DFT results

| Formula | Space group | Theory | Elastic stiffness constant C44 [GPa] | Elastic stiffness constant C55 [GPa] | Elastic stiffness constant C66 [GPa] |
|---|---|---|---|---|---|
| BiMnAlO5 | Pbam, orthorhombic | r2SCAN+U | 76.9 | 96.8 | 96.9 |